ωB97X-D3(BJ) gives the transition state of the gas-phase abstraction Ru(dmbd)(CO)3 + Br → Ru(CH3C(CH2)C(CH2)CH2)(CO)3 + HBr (doublet path; dmbd: 2,3-dimethylbutadiene) a magnitude of the imaginary frequency of 604 cm-1, a total Hirshfeld charge on the first reactant's atoms of 0.19 e and a net spin population on the first reactant's atoms of 0.73. PBEsol gives the clean m-HfO2(-111) surface with an adsorbed Re_5 cluster (not reacted with the substrate) (remark: the same calculation in r2SCAN+rVV10 missed its lab check; the flat form isn't level) an energy of the heaped or upright form less the flat-lying form of -2.03 eV. r2SCAN predicts that a Zn atom (bonded to 5 O; 3.10 Å from the defect) at an O vacancy holding one H (charge -1; as H on metal; the missing O was bonded to 1 In and 3 Zn; nearest metals Zn at 1.9 Å, Zn at 2.0 Å, Zn at 2.1 Å, In at 2.2 Å and Zn at 3.1 Å) in amorphous In-Zn-O with In:Zn = 1:3 (remark: not checked against measurements; a learned potential made the glass; it may ionize in a larger cell; metals trap two of the electrons, and in HSE06 such forms are almost never as stable as charge +1; without the cell's charged background, about 0.2 eV higher per unit of positive charge; with the core hole its sign may differ) has an initial-state Zn 1s binding-energy shift (relative to its element's mean in the defect-free film) of 0.35 eV and an initial-state Zn 1s binding-energy shift (relative to the same atom without the defect) of 0.07 eV. PBEsol on HSE06 geometries gives a complex of a Cu interstitial and a C dopant on an O site (Cu(i)–C(O)) in α-quartz silica in P3_221 (charge +2, spin 1/2, about C1 symmetry, nucleus: Si with 3 O at 1.57 to 1.68 Å and 1 C at 1.84 Å, 1.84 Å from the atom with the most spin) (remark: may be spin-contaminated; the isotropic part lacks core polarization) an isotropic ²⁹Si hyperfine coupling a of 21.7 MHz and an axial ²⁹Si hyperfine coupling b (A∥ = a + 2b) of -1.59 MHz. HSE06 gives Ta_Mo in free-standing monolayer 2H-MoS2 under 2% biaxial compressive strain (remark: such sites, shapes and spins missed their lab check) a distance from the Ta atom to its nearest neighbour, S (charge -1) of 2.42 Å and a Bader charge of the Ta atom (charge -1) of 1.84 e. HISS predicts that an O vacancy near the interface of orthorhombic HfO2(100) on amorphous Al2O3 (1.9 Å into the amorphous Al2O3 from interface 2, at a site bonded to 3 Al, Fermi level at the VBM of orthorhombic HfO2, against O2 molecules) (remark: one site in one model; a lower structure may be missing; not checked against measurements) has a formation energy (charge +2) of -2.02 eV. optB88-vdW//rev-vdW-DF2 gives the reaction Cu(dmap)2* → Cu(CH3N(CH3)CH2C(CH3)O)(dmap)* + H* on Al-terminated θ-CuAl2(001) precovered with 2.7 CH3CH(CH2)CH3 per nm² (1.83 nm² cell, dmap: 1-dimethylamino-2-propoxide) (remark: the same calculation in rev-vdW-DF2 missed its lab check on clean surfaces' barriers; the surface itself rearranges; the search may have missed a lower arrangement of the layer; it binds differently on the clean surface) an energy of the transition state less that on the clean surface, both relative to the gas of 0.35 eV. r2SCAN+rVV10 gives the band of the symmetric Si-Cl stretch of Cl bonded to Si (mixed with the skeletal bend at Si bonded to Cl, two O and Si; one mode per cell) at the reacting site after the step O-H* + O-Si(SiCl3)Cl2* → (O)2Si(SiCl3)Cl* + HCl (earlier: Si2Cl6 binds at O-H and loses Cl as HCl; SiCl3 = trichlorosilyl) on a-InGaZnO4 with 6.9 surface OH sites per nm² (cell covering 1.2 square nanometres) (remark: not checked against measurements; one small patch, and a learned potential made the glass; the product may have lower forms; less sure, as it couples to atoms that were held) an infrared intensity (per cell, field normal to the surface) of 21 km/mol. a mean-field microkinetic model on optB88-vdW//rev-vdW-DF2 (worse than guessing on published processes) predicts that thermal ALD of W on W(110) from WCl6, then AlH3(N(CH3)3) (doses: 10 Pa for 2 s then 100 Pa for 10 s, with 5 s purges) (remark: this model missed its lab check; some by-products' volatility is assumed; saturation is unsure, as dense layers rebuild the surface; the cycles deposit an excess of the co-reactant's metal, off the film's composition, with solid C favoured; the co-reactant alone keeps depositing its own metal) has a net W growth per cycle (300 °C) of 10 atoms/nm² and a net W growth per cycle (400 °C) of 12 atoms/nm². r2SCAN molecular dynamics gives one impact of a neutral 5 eV H atom on dimerized Si(100) (2×1) with a single F chemisorbed on every dimer atom (incident along the surface normal, aim point 0.1 Å from the topmost Si, trajectory 0.59 Å from F (1.5 Å above the top) and 0.10 Å from a top Si, T = 0 K, at peak force on the projectile) (remark: one trajectory, not a mean) a force on the projectile of 16.1 eV/Å, a distance from the projectile to the nearest Si atom of 1.13 Å and a depth of the projectile (below the host's highest atom, negative above it) of -0.80 Å. DD-PBE0 on HSE06 geometries gives a complex of a Li dopant on a Ga site and a Be dopant on a Ga site (LiGa–BeGa) in β-gallium oxide in C2/m (charge state 0, total spin 1/2, Ga sites with CN = 4 (avg. Ga–O 1.84 Å) and CN = 4 (avg. 1.84 Å), point group ≈ C1) a net spin on all the Be atoms of 0.00 electrons, a net spin on all the Ga atoms of -0.02 electrons, a net spin on all the Li atoms of 0.00 electrons and a net spin on all the O atoms of 1.02 electrons. optB86b-vdW on r2SCAN geometries predicts that Ti migration by the interstitial mechanism in VN in P-6m2 (remark: not checked against measurements; a lower path may be missing) has a migration barrier (within the (001) plane) of 1.09 eV, a solution energy at the highest saddle (against bulk Ti) of 9.75 eV and a migration barrier as a true interstitial, never resting on a host atom's site of 1.23 eV. HSE06 on r2SCAN geometries predicts that an O atom (bonded to 1 Ga and 2 Zn; 3.35 Å from the defect) at interstitial H (charge +1; as a hydroxyl; nearest metals Ga at 2.4 Å, Zn at 2.5 Å, Ga at 2.6 Å, Ga at 3.0 Å and Ga at 3.1 Å) in amorphous Ga-Zn-O with Ga:Zn = 2:1 (remark: such values missed their lab check; a learned potential made the glass; the sign means little, as η is near 1) has a quadrupole coupling C_Q of ¹⁷O of -5.03 MHz. ωB97M-V/SMD//B3LYP-D4 gives Si-Ge bond breaking by OH⁻(aq) in SiGe modeled as a SiH2(GeH3)-GeH3 cluster (associative pathway, 2 additional explicit waters, etchant concentration 1 mol/L) (remark: this method missed its lab check; ωB97M-V's barriers for Ge and SiGe are far above those from measured etch rates) a Gibbs energy barrier at 25 °C (largest rise from the reactants or any minimum reached first) of 41.3 kJ/mol, a log10 of the Eyring rate per bond in s⁻¹ (25 °C, 1 mol/L of etchant) of 5.5 and a log10 of the second-order Eyring rate constant per bond in L mol⁻¹ s⁻¹ (25 °C, dilute limit) of 5.5. r2SCAN+rVV10 gives the etch step (*Ge)SiI3 → *GeI + SiI2(g) (SiI2 leaving) on H-covered Ge(111) with one adatom bound to each topmost Ge (computational cell spanning 1.25 nm² in the surface plane) a length of the new Ge-I bond in the product of 2.57 Å. LAK with a full core hole on r2SCAN geometries predicts that an O atom (neighbours In at 2.08 Å (which has 5 O), In at 2.09 Å (5 O), In at 2.15 Å (5 O)) in amorphous In-Ga oxide (In:Ga = 1:2) (defect-free, quenched sample 3, 1 eV broadening, energy scale calibrated to ZnO's measured peak) (remark: not checked against measurements; a learned potential made the glass) has a peak cross-section of the O K-edge absorption (1st of 4 peaks) of 1.04 Mb, a peak cross-section of the O K-edge absorption (2nd of 4 peaks) of 0.59 Mb, a peak cross-section of the O K-edge absorption (3rd of 4 peaks) of 0.63 Mb and a peak cross-section of the O K-edge absorption (4th of 4 peaks) of 0.38 Mb. r2SCAN+rVV10 predicts that a surface O atom (bonded to 2 Zr, and to O of the adsorbate; 0.3 Å below the adsorbate-free surface's top heavy atom) beside adsorbed atomic O on hydroxylated monoclinic ZrO2(-111) surface (4.5 bridging OH/nm²) (adsorbed at a surface density of 0.75 × 10¹⁴ per cm²) (remark: a bond of the surface opens) has a shortest bond length O-Zr of 2.20 Å, a longest bond length O-Zr of 2.43 Å and a bond length O-O (to the adsorbate) of 1.48 Å. LAK on r2SCAN geometries predicts that an In atom (bonded to 4 O at 2.01 to 2.08 Å) in In-Ga-Zn oxide (amorphous, 3:1:1 metal atomic ratio) (quenched structure 5, no defects) (remark: such values missed their lab check, which had only other elements; a learned potential made the glass) has a quadrupole coupling C_Q of ¹¹⁵In of 252 MHz. HSE06 on r2SCAN geometries predicts that a Zn atom (bonded to 5 O; to 4 O without the defect; 2.44 Å from the defect) at interstitial H (charge +1; as a hydroxyl; nearest metals Ga at 2.4 Å, Zn at 2.4 Å, Ga at 3.0 Å, Zn at 3.1 Å and Zn at 3.5 Å) in amorphous Ga-Zn-O with Ga:Zn = 1:1 (remark: such values missed their lab check; a learned potential made the glass) has a quadrupole coupling C_Q of ⁶⁷Zn of -11.5 MHz. HSE06 ΔSCF gives a Si atom (bonded to 1 O at 1.69 Å, 1 S at 2.04 Å, 1 Si at 2.31 Å and 1 Ge at 2.32 Å; bonded to the added S; 0.7 Å into the Si0.75Ge0.25 from the Si0.75Ge0.25/SiO2 interface at the channel's upper face) at a Si dangling bond (backed by one Ge, one O and one Si) with added S (charge -1; 0.2 Å into the Si0.75Ge0.25 from the Si0.75Ge0.25/SiO2 interface at the channel's upper face) in a stack of HfO2 with an interfacial layer of SiO2 on Si0.75Ge0.25(001) strained to match silicon (remark: atoms' shifts narrowly missed their lab check; one small model of the interface; the alloy is an ordered stand-in; the frozen core made Si's shifts 12% too large in test molecules) a core-level Si 2p binding-energy shift (relative to the mean line inside the Si0.75Ge0.25 without the defect) of 0.28 eV. LDA predicts that the SnS-type monolayer Sn2STe with Sn and S in the upper half and Sn and Te in the lower half (relaxed from a polar initial structure) (remark: not checked against measurements) has a lattice constant along the armchair axis of 4.441 Å, a lattice constant along the zigzag axis of 4.212 Å, a thickness between its outer atomic planes of 2.86 Å, a polar displacement of the metals along the armchair axis of 0.302 Å, an in-plane 2D polarization of 254 pC/m and an electrostatic potential step (vacuum above minus below) of 0.020 V. r2SCAN + T-matrix and Boltzmann transport predicts that a F dopant on a P site (FP) in zinc-blende boron phosphide in F-43m (q = -1, spin 1/2, with off-center relaxation of F, phonon-electron scattering omitted) (remark: this method missed its lab check on dopants that give free carriers; leaves out scattering by the defect's spin or reorientation) has a lattice thermal conductivity at 300 K (1e17 defects/cm³) of 469 W/(m K), a lattice thermal conductivity at 300 K (1e18 defects/cm³) of 445 W/(m K), a lattice thermal conductivity at 300 K (1e19 defects/cm³) of 335 W/(m K), a lattice thermal conductivity at 300 K (1e20 defects/cm³) of 153 W/(m K) and a lattice thermal conductivity at 300 K (1e21 defects/cm³) of 52.0 W/(m K). PBEsol on HSE06 geometries gives a Si dangling bond (backed by three Si, a model of the Pb1 centre) with Al in place of the Si (charge 0; 0.8 Å into the Si from the interface; nearest its centre are Al at 0.0 Å, Si at 2.4 Å and Si at 2.4 Å) in a stack of SiO2 film on the Si(001) substrate (remark: atoms' shifts narrowly missed their lab check; one small model of the interface) an initial-state O 1s binding-energy shift caused by the defect (one atom 3.6 Å from the defect's centre, the higher in value of 2 sorts there) of 0.10 eV, an initial-state O 1s binding-energy shift caused by the defect (one atom 3.7 Å from the defect's centre) of 0.02 eV, an initial-state Si 2p binding-energy shift caused by the defect (mean over 2 atoms 3.9 Å from the defect's centre) of 0.01 eV, an initial-state Si 2p binding-energy shift caused by the defect (one atom 4.0 Å from the defect's centre, the lower in value of 2 sorts there) of -0.04 eV, an initial-state Si 2p binding-energy shift caused by the defect (one atom 4.0 Å from the defect's centre, the higher in value of 2 sorts there) of 0.03 eV and an initial-state Si 2p binding-energy shift caused by the defect (one atom 4.1 Å from the defect's centre) of -0.04 eV. RPBE//r2SCAN+rVV10 predicts that the reaction O-H* + Zr(OMe)4 → O-Zr(OMe)3* + MeOH (first ligand exchange) on hydroxylated α-Al2O3(0001), with 15.3 bridging OH per nm² (1.37 nm² cell) (remark: not checked against measurements) has an adsorption energy before reaction (negative if bound) of 0.28 eV, a reaction energy (from the separated reactants to the separated products) of -0.06 eV, a reaction energy (from the separated reactants to the separated products, at the best site found) of -0.08 eV, a reaction energy (from the separated reactants to the adsorbed products, before desorption) of 0.00 eV and a desorption energy of the gaseous product of -0.06 eV. PBE0-D3(BJ)//ωB97X-D3(BJ) gives the reaction of MoO2Cl2 with HBr to form MoO2BrCl and HCl in the gas phase (remark: the same calculation in ωB97M-V missed its lab check on transition metals' reaction enthalpies) a reaction enthalpy at 298 K of -5.6 kJ/mol. RPBE//rev-vdW-DF2 gives the reaction Rh(C2H4)2(acac)* + O* → Rh(CH3C(O)CHC(CH2)O)(C2H4)2* + OH* on Rh(111) precovered with 7.6 O per nm² (1.57 nm² cell, acac: acetylacetonate) (remark: the layer has a lower arrangement that the search missed; the layer rearranges into a higher form than its reference, and a lower one may exist; the search may have missed a lower arrangement of the layer; it binds differently on the clean surface; the clean surface's cell may differ in width) an energy of the transition state less that on the clean surface, both relative to the gas of 2.29 eV. ωB97M-V/SMD//B3LYP-D4 with no outer waters gives the aqueous conversion of [TiO(H3SiO4)2(OH)2]²⁻ (distorted square pyramidal, singlet, ligand bound by 2 O, protonated at O ×6) to [TiO(H2SiO4)(H3SiO4)(OH)]²⁻ (tetrahedral, singlet, ligand bound by 2 O, protonated at O ×5) (balanced by liquid water; ligand, in any protonation state: silicate) (remark: not checked against measurements) a standard Gibbs energy change at 25 °C of -1.1 kJ/mol. r2SCAN+rVV10 predicts that the reaction La-O + H2O → La-OH + H-O of one molecule with one La-O bond in a-La2O3 (at one 2.45 Å bond picked for a low transition state, with the attacked La bonded to 6 O, and the leaving O to 4 La at angles of 91°, 102° and 152° to the bond, at the transition state) (remark: a learned potential made the glass; other bonds change too; the attacked bond doesn't fully break) has a Bader charge of the attacked La of 2.12 e, a Bader charge of the leaving O of -1.38 e, a Bader charge of the molecule's O of -1.38 e and a Bader charge of the transferred H of 0.61 e. r2SCAN+rVV10//rev-vdW-DF2 gives the reaction HCOOH* → CHOH* + O* on Mo(321) precovered with 1.2 PhEt per nm² (1.67 nm² cell, PhEt: ethylbenzene) (remark: the same calculation in rev-vdW-DF2 missed its lab check on clean surfaces' barriers; any barrier to entering the layer is left out) an energy of the transition state relative to the gas-phase reactant of -1.61 eV. optB88-vdW//rev-vdW-DF2 gives the reaction CH2CCHC(CH2)O* → CH2C(O)CHCCH* + H* on Al-terminated NiAl(100) (remark: not checked against measurements) a reaction energy (each species adsorbed separately) of -0.38 eV. r2SCAN ΔSCF predicts that a Ga atom (neighbours O at 1.90, 1.98, 1.99, 2.03, 2.05 and 2.11 Å; nearest metal In at 3.04 Å; 2.22 Å from the defect) at interstitial H (charge +1; as a hydroxyl; nearest metals Ga at 2.2 Å, In at 2.6 Å, In at 3.0 Å, Ga at 3.1 Å and In at 3.2 Å) in amorphous In-Ga oxide (In:Ga = 3:1) (remark: not checked against measurements; a learned potential made the glass; without the cell's charged background, about 0.2 eV higher per unit of positive charge) has a core-level Ga 2p binding-energy shift (relative to its element's mean in the defect-free film) of 0.07 eV. r2SCAN on r2SCAN+rVV10 geometries predicts that a free-standing (001) film of 6 cation layers cut from antipolar orthorhombic (Pbca) ZrO2 (indexed on a 10.1 × 5.3 × 5.1 Å cell, bare, doped with 2 Y for Zr and 1 O vacancy per 53 Å² cell, dopants in the outermost cation layer) (remark: the same calculation in r2SCAN+rVV10 missed its lab check; includes a lasting rearrangement of the host; the doped film is only metastable with the dopants in the middle; includes a rearrangement of a face with the dopants in the middle) has a segregation energy from the film's middle (negative if favorable) of -0.520 eV per Y.